We ran DFT-PBEsol on TaMoGe2Si2 in Amm2 and found that its average DOS within approximately ±0.2 eV of the Fermi level is 0.282 states/eV per atom, its G_VRH is 151.0 GPa, its isotropic Young's modulus in the Voigt–Reuss–Hill (VRH) scheme is 356.9 GPa, its νH is 0.182, its longitudinal sound velocity vl (polycrystalline) is 6.543 km s⁻¹ and its vt (polycrystal) is 4.080 km s⁻¹. When Y2In2S in R-3m (+1% biaxial strain in the (0001) plane) is calculated with DFT-r2SCAN, the min. optical phonon freq. at Γ (imag. as negative) is 48.15 1/cm.